Calculated properties

α-GaN, substitutional S on the N site adjacent to a Ga vacancy, defect charge -2, Cs point symmetry
functional: RPBE at r2SCAN's lattice
average distance between the defect S atom and 3 neighboring Ga atoms: 2.255 Å